Calculated properties

Nb<sub>3</sub>SnC in Cmcm by PET-MAD-S 1.6 (machine-learned potential) -> energy of formation -0.46 eV per atom
V2FeNi3 in P4/mmm by DFT-PBEsol -> energy of formation -0.15 eV per atom
LaSrO<sub>2</sub>Br in I4mm by revTPSS -> energy of formation -2.95 eV per atom
Sc<sub>4</sub>Ru<sub>3</sub>Pd in Cmmm by PET-OMat-S (machine-learned potential) -> energy of formation -0.66 eV per atom
GaAl<sub>2</sub>Sb<sub>3</sub> in P3m1 by rSCAN (remark: doubtful: the cell isn't fully relaxed) -> energy of formation -0.25 eV per atom
Ta<sub>3</sub>WC<sub>4</sub> in Pm-3m by MS2 -> energy of formation -0.34 eV per atom
K<sub>3</sub>MgZn<sub>2</sub>P<sub>3</sub>O<sub>12</sub> in C2 by DFT-PBEsol -> energy of formation -2.31 eV per atom
BaCaMg2Bi4 in Imma by BEEF-vdW (remark: doubtful: it includes the strain energy of another functional's geometry) -> energy of formation -0.54 eV per atom
Ir<sub>5</sub>Ni<sub>7</sub> in P3m1 by DFT-PBEsol -> energy of formation 0.10 eV per atom
CaAg<sub>2</sub>GeS<sub>3</sub>Se in P2<sub>1</sub> by DFT-PBEsol -> energy of formation -0.70 eV per atom
Mn<sub>4</sub>FeCoAl<sub>6</sub> in Amm2 by PET-OMat-S (machine-learned potential) -> energy of formation -0.32 eV per atom
LuSc2InN4 in P2/m by DFT (LDA) (remark: doubtful: it includes the strain energy of another functional's geometry) -> energy of formation -1.65 eV per atom
Ag<sub>7</sub>Cu<sub>3</sub> in C2/m by DFT-HSE06 (remark: doubtful: it includes the strain energy of another functional's geometry) -> energy of formation 0.04 eV per atom
SrCaY4O8 in F-43m, #216 by MS1 -> energy of formation -3.51 eV per atom
NbCo3Ge2 in P4/mmm by DFT-PBEsol -> energy of formation -0.19 eV per atom
Pd5Ni2Sb in I4/mmm by vdW-DF-cx (remark: doubtful: it includes the strain energy of another functional's geometry) -> energy of formation -0.17 eV per atom
Cs<sub>4</sub>NaLiB<sub>2</sub>P<sub>4</sub> in Cm by r2SCAN+rVV10 -> energy of formation -0.56 eV per atom
Ta<sub>2</sub>TiVC<sub>3</sub> in Cm by DFT-r2SCAN -> energy of formation -0.81 eV per atom
Au<sub>3</sub>AlSbBi in P2<sub>1</sub>/m by rMS-RPBEl (remark: doubtful: it includes the strain energy of another functional's geometry) -> energy of formation -0.17 eV per atom
Tl<sub>4</sub>HClBr<sub>2</sub> in P2/m by vdW-DF-C09 -> energy of formation -0.70 eV per atom
NaMgYI<sub>6</sub> in P312 by SevenNet-l3i5+D3(BJ) (machine-learned potential) -> energy of formation -1.54 eV per atom
GaSnBi<sub>2</sub> in Fm-3m by DFT (LDA) -> energy of formation 0.16 eV per atom
AgAlS<sub>2</sub> in P4<sub>2</sub>/m by DFT-r2SCAN -> energy of formation -0.83 eV per atom
TlAuCdS2 in P2/c by DFT-r2SCAN -> energy of formation -0.48 eV per atom
CsHAs<sub>2</sub>MoO<sub>9</sub> in P2<sub>1</sub>/c by WC (remark: doubtful: it includes the strain energy of another functional's geometry) -> energy of formation -1.48 eV per atom
Sc<sub>2</sub>InTe in P6<sub>3</sub>/mmc by DFT-r2SCAN -> energy of formation -0.82 eV per atom
Ni<sub>3</sub>In<sub>4</sub>Sn in P4mm by DFT-r2SCAN -> energy of formation -0.06 eV per atom
K<sub>2</sub>CdSnCl<sub>6</sub> in R3 by PET-OMAD-S (machine-learned potential) -> energy of formation -1.45 eV per atom
Hf<sub>3</sub>TaMn<sub>4</sub> in P4/mmm by DFT-PBEsol -> energy of formation -0.18 eV per atom
Au<sub>5</sub>In in P4/mmm by PET-OMat-S (machine-learned potential) -> energy of formation -0.08 eV per atom
WTa<sub>2</sub>Se<sub>6</sub> in P-6m2 by rev-vdW-DF2 -> energy of formation -0.70 eV per atom
Ti<sub>2</sub>ZrSnS<sub>8</sub> in P2/m by r2SCAN+rVV10 -> energy of formation -1.34 eV per atom